{"compound": "Sr2SnO4", "space_group": "Cmce", "system": "O migration by the vacancy mechanism, charge: -2, path: the easiest", "method": "r2SCAN on a learned potential's paths", "migration barrier [eV]": 0.46}
{"compound": "aluminium nitride", "system": "migration of the Pt interstitial, net charge 0", "method": "r²SCAN", "remark": "this method missed its lab check", "migration barrier (within the (0 0 1) plane) [eV]": 1.27}
{"compound": "hafnium(IV) oxide", "system": "migration of the Mg interstitial, polar orthorhombic, doubly positive", "method": "RPA+ on r2SCAN's orbitals", "remark": "this method missed its lab check", "migration barrier (along [0 0 1]) [eV]": 2.28}
{"compound": "carborundum", "system": "migration of the Mo interstitial, 4H, singly positive, unpaired electrons: 1", "method": "RPA+ on r2SCAN's orbitals", "remark": "this method missed its lab check", "migration barrier (within the (0 0 1) plane) [eV]": 3.81}
{"compound": "HfSiO4", "system": "Al migration by the interstitial mechanism, zircon-type, charge +1", "method": "CCSD(T) embedded in RPA+", "remark": "this method missed its lab check", "migration barrier (in all three dimensions) [eV]": 1.95}
{"compound": "ZnO", "system": "Si migration by the interstitial mechanism, wurtzite, charge +4", "method": "RPA+ on HSE06's orbitals", "remark": "this method missed its lab check", "migration barrier (within the (0 0 1) plane) [eV]": 2.63}
{"compound": "SiGe", "system": "migration of the Au interstitial, ordered zinc-blende, singly negative", "method": "r²SCAN", "migration barrier (in all three dimensions) [eV]": 0.65}
{"compound": "gallium monophosphide", "system": "vacancy-mediated Se diffusion on the P sublattice, doubly negative", "method": "r²SCAN", "migration barrier (in all three dimensions) [eV]": 3.08, "top of the highest hop in which the guest moves [eV]": 2.71}
{"compound": "WSe2", "system": "Na migration by the interstitial mechanism, bulk 2H, charge +1", "method": "RPA+ on HSE06's orbitals", "remark": "r2SCAN's barrier changed by -0.11 eV from the smaller supercell to the larger, so it may not be converged in the cell's size; this method missed its lab check", "migration barrier (within the (0 0 1) plane) [eV]": 1.18}
{"compound": "trisilicon tetranitride", "system": "migration of the Au interstitial, β-phase, singly negative", "method": "RPA+ on r2SCAN's orbitals", "remark": "this method missed its lab check", "migration barrier (along [0 0 1]) [eV]": 0.13}
{"compound": "SnO", "system": "H migration by the interstitial mechanism, tetragonal, charge +1", "method": "HSE06", "remark": "this method missed its lab check", "migration barrier (within the (0 0 1) plane) [eV]": 0.43}
{"compound": "boron nitride", "system": "migration of the As interstitial, zinc-blende, singly negative", "method": "RPA+ on r2SCAN's orbitals", "remark": "this method missed its lab check", "migration barrier (in all three dimensions) [eV]": 6.87}
{"compound": "TiO2", "space_group": "I41/amd", "system": "Ca migration by the interstitial mechanism, anatase, charge +2", "method": "r²SCAN", "migration barrier (in all three dimensions) [eV]": 0.75}
{"compound": "elemental silicon", "system": "vacancy-mediated Te diffusion on the Si sublattice, net charge 0, unpaired electrons: 2", "method": "HSE06", "remark": "If the spin changes on the way, to 0 unpaired electrons, the barrier in r2SCAN could be as low as 1.95 eV; If the spin changes on the way, to 0 unpaired electrons, the barrier in HSE06 could be as low as 1.97 eV; this method missed its lab check", "migration barrier (in all three dimensions) [eV]": 2.17}
{"compound": "BiTi8O7", "space_group": "Cmmm", "system": "migration of the O vacancy, path: the easiest", "method": "r2SCAN on a learned potential's paths", "migration barrier [eV]": 1.59}
{"compound": "zinc telluride", "system": "migration of the Si interstitial, net charge 0", "method": "HSE06", "migration barrier (in all three dimensions) [eV]": 0.64}
{"compound": "yttrium sesquioxide", "space_group": "Ia-3", "system": "migration of the Ga interstitial, bixbyite, triply positive", "method": "r²SCAN", "migration barrier (in all three dimensions) [eV]": 1.34}
{"compound": "AlAs", "space_group": "F-43m", "system": "Cl migration by the interstitial mechanism, zinc-blende, charge +1", "method": "r²SCAN", "migration barrier (in all three dimensions) [eV]": 1.29}
{"compound": "cobalt metal", "space_group": "P63/mmc", "system": "vacancy-mediated Si diffusion on the Co sublattice, hcp", "method": "r²SCAN", "remark": "In r2SCAN this host's supercell distorts by itself, as its close-packed layers shift by about 0.02 Å into pairs, which gains about 0.3 eV", "migration barrier (within the (0 0 1) plane) [eV]": 0.75, "top of the highest hop in which the guest moves [eV]": 0.75, "upper bound on the migration barrier (in all three dimensions) [eV]": 0.81, "activation energy of diffusion [eV]": 2.45}
{"compound": "GeO2", "space_group": "P3121", "system": "Ni migration by the interstitial mechanism, α-quartz, charge +1, unpaired electrons: 1", "method": "r²SCAN", "migration barrier (along [0 0 1]) [eV]": 0.35, "upper bound on the migration barrier (in all three dimensions) [eV]": 1.00}
{"compound": "titanium(IV) carbide", "space_group": "Fm-3m", "system": "vacancy-mediated Pd diffusion on the Ti sublattice, rock-salt", "method": "r²SCAN", "remark": "The search reached its limit of time before it had tried every likely hop, so a lower path is likelier than usual; The C atoms round a vacancy of Ti can bond to each other in many ways, of which a search meets only some", "migration barrier (in all three dimensions) [eV]": 6.43, "top of the highest hop in which the guest moves [eV]": 4.42}
{"compound": "indium gallium zinc oxide", "space_group": "P2/m", "system": "migration of the Sb interstitial, ordered crystalline, triply positive", "method": "r²SCAN", "remark": "In r2SCAN a form with the displaced host atom further from the guest, or the host further rearranged, lies up to 0.3 eV below the lowest compact form", "migration barrier (along [0 1 0]) [eV]": 1.53, "upper bound on the migration barrier (within the (0 0 1) plane) [eV]": 1.65}
{"compound": "Au", "space_group": "Fm-3m", "system": "He migration by the interstitial mechanism, fcc", "method": "r²SCAN", "remark": "The final single points moved r2SCAN's barrier by -0.08 eV, so it depends on the k-points, or on which electronic state a run finds", "migration barrier (in all three dimensions) [eV]": 0.06}
{"compound": "lithium metatantalate", "space_group": "R3c", "system": "migration of the Zr interstitial, rhombohedral, net charge +4", "method": "HSE06", "remark": "The r2SCAN search in the smaller supercell gave a path whose top lies 0.2 eV above this path's highest saddle in that same cell; In r2SCAN the search met a form with two or more host atoms on other elements' sites, 1.7 eV under the path's top", "migration barrier (in all three dimensions) [eV]": 4.24}
{"compound": "InGaAs2", "system": "migration of the Ag interstitial, ordered zinc-blende, singly positive", "method": "HSE06", "migration barrier (in all three dimensions) [eV]": 0.37}
{"compound": "thorium(IV) oxide", "system": "migration of the Th vacancy, fluorite-type, net charge -4", "method": "r²SCAN", "remark": "not checked against measurements", "migration barrier (one hop, over the shortest distance, 3.96 Å) [eV]": 5.39}
{"compound": "lanthanum aluminium oxide", "space_group": "R-3c", "system": "vacancy-mediated Cl diffusion on the O sublattice, rhombohedral, triply positive", "method": "HSE06", "remark": "The guest and the vacancy have formal charges of one sign, so they may repel, and be kept together only by the definition", "migration barrier (in all three dimensions) [eV]": 0.93, "top of the highest hop in which the guest moves [eV]": 0.93}
{"compound": "yttrium aluminium garnet", "system": "migration of the Cu interstitial, garnet, singly positive", "method": "r²SCAN", "remark": "this method missed its lab check", "migration barrier (in all three dimensions) [eV]": 0.41}
{"compound": "gallium mononitride", "system": "vacancy-mediated Ca diffusion on the Ga sublattice, net charge -4", "method": "r²SCAN", "remark": "The guest and the vacancy have formal charges of one sign, so they may repel, and be kept together only by the definition", "migration barrier (within the (0 0 1) plane) [eV]": 2.23, "top of the highest hop in which the guest moves [eV]": 0.61, "upper bound on the migration barrier (in all three dimensions) [eV]": 2.57}
{"compound": "diindium trioxide", "system": "migration of the K interstitial, bixbyite, singly positive", "method": "r²SCAN", "remark": "this method missed its lab check", "migration barrier (in all three dimensions) [eV]": 1.91}
{"compound": "La2O3", "system": "Ca migration by the interstitial mechanism, hexagonal, charge +2", "method": "RPA+ on HSE06's orbitals", "remark": "this method missed its lab check", "migration barrier (within the (0 0 1) plane) [eV]": 1.64}
{"compound": "aluminum(III) oxide", "system": "vacancy-mediated Cl diffusion on the O sublattice, corundum, triply positive", "method": "RPA+ on HSE06's orbitals", "remark": "this method missed its lab check", "migration barrier (in all three dimensions) [eV]": 2.29}